YSeCl (F-43m) | G0W0+BSE | reflectance at 589 nm 18.82 % | index of refraction at 589 nm 2.533
B₅N₃Sb₂ (Imm2) | mBEEF | reflectance at 589 nm 62.58 % | optical constant k at λ = 589 nm 2.845 | index of refraction at 193 nm 1.865 | optical constant k at λ = 193 nm 1.695